At the vdW-DF-cx level, Fe substituting for Mo in La2MoO5 [I4/m] (site fraction 1/4) shows a net magnetic moment of the simulation cell (spin only) of 2 μ_B and a maximum spin magnetic moment on a single atom of 1.174 μ_B.
At the vdW-DF level, a neutral Mg vacancy (site 2 of 2) in Mg3Zn4O7 [C2] (28-atom cell) shows a net magnetic moment of the simulation cell (spin only) of 2 μ_B and a maximum spin magnetic moment on a single atom of 0.396 μ_B.
At the HSEsol level, Cr substituting for Zr in 1T-ZrTe2 (site fraction 1/9) shows a net magnetic moment of the simulation cell (spin only) of 2.892 μ_B and a maximum spin magnetic moment on a single atom of 3.288 μ_B.
At the r²SCAN level, a neutral In-on-Co antisite in InCoTiS3 [P21/m] (36-atom cell) shows a net magnetic moment of the simulation cell (spin only) of 7.99 μ_B and a maximum spin magnetic moment on a single atom of 1.799 μ_B.
At the rev-vdW-DF2 level, a neutral I vacancy in YHBrI [R3m] (28-atom cell) shows a net magnetic moment of the simulation cell (spin only) of 1 μ_B and a maximum spin magnetic moment on a single atom of 0.143 μ_B.
According to PBEsol, a neutral Mn vacancy in RbMnCl2Br [I4/mcm] (periodic cell with 40 atoms) has a net magnetic moment of the simulation cell (spin only) of 3 μ_B and a maximum spin magnetic moment on a single atom of 4.289 μ_B.
According to MVS, Ga substituting for Ge in wurtzite-derived MgGeN2 (site fraction 1/8) has a net magnetic moment of the simulation cell (spin only) of 0.923 μ_B and a maximum spin magnetic moment on a single atom of 0.147 μ_B.
At the PBEsol level, Nb substituting for Si in Cu2ZnSiS4 [Pmn21] (1 in 4) shows a net magnetic moment of the simulation cell (spin only) of 1 μ_B and a maximum spin magnetic moment on a single atom of 0.555 μ_B.
At the r2SCAN+D3(BJ)-ATM level, a neutral F vacancy in CsAgZrF6 [P312] (54-atom cell) shows a net magnetic moment of the simulation cell (spin only) of 1 μ_B and a maximum spin magnetic moment on a single atom of 0.130 μ_B.
At the r²SCAN level, Zn substituting for Al (site 1 of 3) in Ga2Al3N5 [R3m] (site fraction 1/21) (remark: doubtful: the moment doesn't fit the electron count, so bands are partly filled on this k-mesh) shows a net magnetic moment of the simulation cell (spin only) of 0.571 μ_B and a maximum spin magnetic moment on a single atom of 0.142 μ_B.
At the PBEsol level, a neutral I vacancy (2-fold site) in Zn3PBrI2 [Pm] (periodic cell with 28 atoms) shows a net magnetic moment of the simulation cell (spin only) of 1 μ_B and a maximum spin magnetic moment on a single atom of 0.196 μ_B.
At the PBEsol+SOC level, C substituting for P in KPbP [P63mc] (25% C-doped) (remark: doubtful) shows a net magnetic moment of the simulation cell (spin only) of 0.218 μ_B, a maximum spin magnetic moment on a single atom of 0.063 μ_B and a largest absolute orbital contribution to an atom's magnetic moment of 0.001 μ_B.
At the LDA level, As substituting for O in Sr2AlNbO6 [Fm-3m] (1 in 24) shows a net magnetic moment of the simulation cell (spin only) of 1.002 μ_B and a maximum spin magnetic moment on a single atom of 0.300 μ_B.
According to HSE06, Hg substituting for Al in MgAl2O4 spinel [Fd-3m] (1 in 16) has a net magnetic moment of the simulation cell (spin only) of 1 μ_B and a maximum spin magnetic moment on a single atom of 0.188 μ_B.
According to r2SCAN+D4, Se substituting for Cl (site 1 of 2) in CuGaCl2I2 [P1] (site fraction 1/12) has a net magnetic moment of the simulation cell (spin only) of 1 μ_B and a maximum spin magnetic moment on a single atom of 0.321 μ_B.
According to r²SCAN, the neutral F interstitial in BaOsCoO6 [P312] (periodic cell with 27 atoms) has a net magnetic moment of the simulation cell (spin only) of 2 μ_B and a maximum spin magnetic moment on a single atom of 0.493 μ_B.
According to r²SCAN, Hg substituting for In (site 1 of 2) in YSc3In2N6 [C2] (25% Hg) has a net magnetic moment of the simulation cell (spin only) of 1 μ_B and a maximum spin magnetic moment on a single atom of 0.181 μ_B.
At the mTASK level, Ge substituting for P in Mg3Pb3P2TeO14 [P321] (site fraction 1/4) shows a net magnetic moment of the simulation cell (spin only) of 0.999 μ_B and a maximum spin magnetic moment on a single atom of 0.111 μ_B.
At the r²SCAN level, Co substituting for Al in LiAlTe2 [I-42d] (site fraction 1/10) shows a net magnetic moment of the simulation cell (spin only) of 4 μ_B and a maximum spin magnetic moment on a single atom of 2.501 μ_B.
At the r²SCAN level, the neutral Cl self-interstitial in CsMnBiCl6 [P312] (periodic cell with 27 atoms) shows a net magnetic moment of the simulation cell (spin only) of 14 μ_B and a maximum spin magnetic moment on a single atom of 4.560 μ_B.
At the r²SCAN level, Y substituting for Ca in cubic CaSiO3 perovskite (25% Y-doped) (remark: doubtful) shows a net magnetic moment of the simulation cell (spin only) of 0.219 μ_B and a maximum spin magnetic moment on a single atom of 0.070 μ_B.
At the HSE06 level, a neutral O interstitial in MnAu2Al [P63/mmc] (32-atom cell) (remark: doubtful) shows a net magnetic moment of the simulation cell (spin only) of 35.39 μ_B.
According to PBEsol, Se substituting for Al in monoclinic AlNbO4 [C2/m] (1 in 6) has a net magnetic moment of the simulation cell (spin only) of 1 μ_B and a maximum spin magnetic moment on a single atom of 0.156 μ_B.
At the r²SCAN level, Mo substituting for Pd in beta-PdCu (site fraction 1/16) (remark: doubtful) shows a net magnetic moment of the simulation cell (spin only) of 2.731 μ_B and a maximum spin magnetic moment on a single atom of 1.533 μ_B.
At the PBEsol level, Sn substituting for Sb in SrCaSb [I4/mmm] (site fraction 1/10) shows a net magnetic moment of the simulation cell (spin only) of 1 μ_B and a maximum spin magnetic moment on a single atom of 0.030 μ_B.
At the B1WC level, a neutral Mo vacancy (site 2 of 2) in TiMo2Se2Te4 [P3m1] (periodic cell with 36 atoms) (remark: doubtful) shows a net magnetic moment of the simulation cell (spin only) of 0.000 μ_B.
According to r2SCAN0, Co substituting for Zn in ZnTe [F-43m] (site fraction 1/27) has a net magnetic moment of the simulation cell (spin only) of 3 μ_B and a maximum spin magnetic moment on a single atom of 2.570 μ_B.
According to PBE0-1/3, Bi substituting for Mo in 3R-MoS2 (site fraction 1/12) has a net magnetic moment of the simulation cell (spin only) of 1 μ_B.
At the vdW-DF-cx level, a neutral N vacancy (site 1 of 3) in B3N2P [C222] (72-atom cell) shows a net magnetic moment of the simulation cell (spin only) of 0.985 μ_B and a maximum spin magnetic moment on a single atom of 0.098 μ_B.
At the r2SCAN+rVV10 level, a neutral Mn vacancy in TiMn2O6 [P-31m] (27-atom cell) (remark: not the ground state) shows a net magnetic moment of the simulation cell (spin only) of 11 μ_B and a maximum spin magnetic moment on a single atom of 2.540 μ_B.
At the PBEsol level, neutral antisite Ca on the Bi sublattice in BaCaBiBr [R-3m] (periodic cell with 32 atoms) shows a net magnetic moment of the simulation cell (spin only) of 1 μ_B and a maximum spin magnetic moment on a single atom of 0.162 μ_B.
At the r2SCAN+D3(BJ) level, a neutral S vacancy (site 1 of 2) in Zr3S4Se2 [P-3m1] (periodic cell with 36 atoms) (remark: doubtful: the moment doesn't fit the electron count, so bands are partly filled on this k-mesh) shows a net magnetic moment of the simulation cell (spin only) of 1.857 μ_B and a maximum spin magnetic moment on a single atom of 0.239 μ_B.